formula; space group; method; result
Ba6Mn2N6O; R-3; PBEsol+SOC; "density of states within about 0.4 eV of the Fermi level 0.393 states/eV per atom; largest spin moment on one atom 0.494 μB; largest orbital moment on one atom, in size 0.019 μB"
In2SnGeGa2Se6; Amm2; DFT (r2SCAN); density of states within about 0.4 eV of the Fermi level 0.343 states/eV per atom
Pd6Te5S; R32; DFT (PBEsol); density of states within about 0.4 eV of the Fermi level 0.523 states/eV per atom
VSn3SSe7; P3m1; rVV10; "density of states within about 0.4 eV of the Fermi level 0.359 states/eV per atom; spin polarisation near the Fermi level 59.84 %; largest spin moment on one atom 1.492 μB"